DFT results

With DFT-PBE, we obtain for the (010) surface of CaV2O6 (space group C2/m) (7.3 Å film) a mean nearest-neighbor separation of 1.764 angstrom, a film thickness (nucleus to nucleus) of 6.059 angstrom and a shortest interatomic distance of 1.645 angstrom.
With DFT-PBE, we obtain for neutral Va_{V} in vanadium(IV) oxide(R) (24-atom host supercell, V-rich regime) (remark: doubtful: it includes the strain energy of another functional's geometry) a defect formation enthalpy ΔH_f of 4.54 eV.